Calculated properties

[DFT-PBEsol] V6CrRu [P4/mmm]: formation energy = -0.18 eV/atom
[BLYP] Sn6Si3C [I-4m2, no. 119] (remark: doubtful: it includes the strain energy of another functional's geometry): formation energy = 0.46 eV/atom